{"formula": "ordered Zr0.875Ti0.125N", "sg": "P4/mmm", "case": "neutral N-site vacancy (VN) (site 3 of 4), 32 atoms per supercell, pure elements as reference", "xc": "LDA", "remark": "doubtful: it includes the strain energy of another functional's geometry", "defect formation enthalpy ΔHf [eV]": 3.85}
{"formula": "SrHfO3", "sg": "Cmcm", "case": "Na substituting for Sr (4-fold site), 25% Na", "xc": "BLYP", "total spin magnetic moment of the cell [μ_B]": 0.925, "largest atomic spin magnetic moment [μ_B]": 0.108}
{"formula": "C4NbSi3", "sg": "Pm", "case": "neutral Si-site vacancy (VSi) (site 4 of 6), periodic cell with 32 atoms", "xc": "r2SCAN", "density of states within about 0.4 eV of the Fermi energy [states/eV per atom]": 0.126}
{"formula": "Ag2CuFrSTe", "sg": "Cm", "xc": "HSE06", "atomic volume [A^3/atom]": 36.7}